Na3BP2 (space group P21/c) by AMSET without the carriers' screening of phonons (r2SCAN's bands fitted to HSE06's, with spin-orbit coupling) => AMSET-calculated hole mobility μh at 600 K 2 cm² V⁻¹ s⁻¹, p-type PF_max (AMSET, 600 K) 1.8 μW/(cm K²), thermoelectric power from AMSET for 10¹⁹ holes/cm³ at 600 K 431 μV/K, maximum p-type thermoelectric figure of merit at 600 K (assumed κL) 0.10, AMSET hole mobility along the second-best axis at 600 K 2 cm² V⁻¹ s⁻¹, 1/τ_POP (holes, pure crystal, 600 K) 619.5 per ps
In4 S3 (space group Pnnm) by AMSET without the carriers' screening of phonons (r2SCAN's bands fitted to HSE06's, with spin-orbit coupling) => AMSET-calculated hole mobility μh at 600 K 21 cm² V⁻¹ s⁻¹, p-type PF_max (AMSET, 600 K) 5.0 μW/(cm K²), thermoelectric power from AMSET for 10¹⁹ holes/cm³ at 600 K 309 μV/K, maximum p-type thermoelectric figure of merit at 600 K (assumed κL) 0.26, AMSET hole mobility along the second-best axis at 600 K 17 cm² V⁻¹ s⁻¹, 1/τ_POP (holes, pure crystal, 600 K) 187.2 per ps
Sr4BiNTe (space group P4/nmm), temperature: 600, carriers: holes, doping: 19 by AMSET, without screening, in r2SCAN with spin-orbit coupling => AMSET-calculated hole mobility μh at 600 K 5 cm² V⁻¹ s⁻¹, thermoelectric power from AMSET for 10¹⁹ holes/cm³ at 600 K 398 μV/K, p-type PF_max (AMSET, 600 K) 4.0 μW/(cm K²)
K2 Se3 Te1 (space group P21/c) by AMSET without the carriers' screening of phonons (r2SCAN's bands fitted to HSE06's, with spin-orbit coupling) => AMSET-calculated hole mobility μh at 600 K 0.0 cm² V⁻¹ s⁻¹, p-type PF_max (AMSET, 600 K) 0.2 μW/(cm K²), thermoelectric power from AMSET for 10¹⁹ holes/cm³ at 600 K 477 μV/K, maximum p-type thermoelectric figure of merit at 600 K (assumed κL) 0.01, AMSET hole mobility along the second-best axis at 600 K 0.0 cm² V⁻¹ s⁻¹, 1/τ_POP (holes, pure crystal, 600 K) 840.9 per ps
CuGaTeS (space group I212121), temperature: 600, bands: hse06, carriers: holes, doping: 19 by AMSET without the carriers' screening of phonons (r2SCAN's bands fitted to HSE06's, with spin-orbit coupling) => AMSET-calculated hole mobility μh at 600 K 61 cm² V⁻¹ s⁻¹, AMSET hole mobility along the second-best axis at 600 K 67 cm² V⁻¹ s⁻¹, relative contribution of polar optical phonons to hole scattering in the pure crystal at 600 K 95 %, 1/τ_POP (holes, pure crystal, 600 K) 49.6 per ps, AMSET-calculated mobility at 600 K for a hole concentration of 10¹⁹ cm⁻³ 41 cm² V⁻¹ s⁻¹, p-type conductivity at p = 10¹⁹ cm⁻³ and 600 K (AMSET) 66 S/cm
In1 Li1 S1 Te1 (space group I212121) by AMSET without the carriers' screening of phonons (r2SCAN's bands fitted to HSE06's, with spin-orbit coupling) => AMSET-calculated hole mobility μh at 600 K 10 cm² V⁻¹ s⁻¹, p-type PF_max (AMSET, 600 K) 10.5 μW/(cm K²), thermoelectric power from AMSET for 10¹⁹ holes/cm³ at 600 K 383 μV/K, maximum p-type thermoelectric figure of merit at 600 K (assumed κL) 0.35, AMSET hole mobility along the second-best axis at 600 K 12 cm² V⁻¹ s⁻¹, 1/τ_POP (holes, pure crystal, 600 K) 205.1 per ps
Lu2TeS2 (space group Immm) by AMSET without the carriers' screening of phonons (r2SCAN's bands fitted to HSE06's, with spin-orbit coupling) => AMSET-calculated hole mobility μh at 600 K 18 cm² V⁻¹ s⁻¹, p-type PF_max (AMSET, 600 K) 5.5 μW/(cm K²), thermoelectric power from AMSET for 10¹⁹ holes/cm³ at 600 K 308 μV/K, maximum p-type thermoelectric figure of merit at 600 K (assumed κL) 0.23, AMSET hole mobility along the second-best axis at 600 K 10 cm² V⁻¹ s⁻¹, 1/τ_POP (holes, pure crystal, 600 K) 217.9 per ps
Br1 F3 Rb1 Sb1 (space group P-1) by AMSET without the carriers' screening of phonons (r2SCAN's bands fitted to HSE06's, with spin-orbit coupling) => AMSET-calculated hole mobility μh at 600 K 0.0 cm² V⁻¹ s⁻¹, p-type PF_max (AMSET, 600 K) 0.6 μW/(cm K²), thermoelectric power from AMSET for 10¹⁹ holes/cm³ at 600 K 574 μV/K, maximum p-type thermoelectric figure of merit at 600 K (assumed κL) 0.04, AMSET hole mobility along the second-best axis at 600 K 0.0 cm² V⁻¹ s⁻¹, 1/τ_POP (holes, pure crystal, 600 K) 1969.9 per ps
Ga2 S1 Si1 (space group I-42d), temperature: 600, carriers: holes, doping: 19 by AMSET, without screening, in r2SCAN with spin-orbit coupling => AMSET-calculated hole mobility μh at 600 K 22 cm² V⁻¹ s⁻¹, thermoelectric power from AMSET for 10¹⁹ holes/cm³ at 600 K 535 μV/K, p-type PF_max (AMSET, 600 K) 51.0 μW/(cm K²)
Na2ZnPtO4 (space group P2/c), temperature: 600, bands: hse06, carriers: holes, doping: 19 by AMSET without the carriers' screening of phonons (r2SCAN's bands fitted to HSE06's, with spin-orbit coupling) => AMSET-calculated hole mobility μh at 600 K 0.0 cm² V⁻¹ s⁻¹, AMSET hole mobility along the second-best axis at 600 K 0.0 cm² V⁻¹ s⁻¹, relative contribution of polar optical phonons to hole scattering in the pure crystal at 600 K 99 %, 1/τ_POP (holes, pure crystal, 600 K) 672.9 per ps, AMSET-calculated mobility at 600 K for a hole concentration of 10¹⁹ cm⁻³ 0.0 cm² V⁻¹ s⁻¹, p-type conductivity at p = 10¹⁹ cm⁻³ and 600 K (AMSET) 1 S/cm
Ba1 K1 P1 Se4 (space group Pnma) by AMSET without the carriers' screening of phonons (r2SCAN's bands fitted to HSE06's, with spin-orbit coupling) => AMSET-calculated hole mobility μh at 600 K 2 cm² V⁻¹ s⁻¹, p-type PF_max (AMSET, 600 K) 2.9 μW/(cm K²), thermoelectric power from AMSET for 10¹⁹ holes/cm³ at 600 K 452 μV/K, maximum p-type thermoelectric figure of merit at 600 K (assumed κL) 0.16, AMSET hole mobility along the second-best axis at 600 K 1 cm² V⁻¹ s⁻¹, 1/τ_POP (holes, pure crystal, 600 K) 700.4 per ps
Al1 As1 Ga1 P1 (space group R3m) by AMSET without the carriers' screening of phonons (r2SCAN's bands fitted to HSE06's, with spin-orbit coupling) => AMSET-calculated hole mobility μh at 600 K 66 cm² V⁻¹ s⁻¹, p-type PF_max (AMSET, 600 K) 30.5 μW/(cm K²), thermoelectric power from AMSET for 10¹⁹ holes/cm³ at 600 K 390 μV/K, maximum p-type thermoelectric figure of merit at 600 K (assumed κL) 0.89, AMSET hole mobility along the second-best axis at 600 K 80 cm² V⁻¹ s⁻¹, 1/τ_POP (holes, pure crystal, 600 K) 40.9 per ps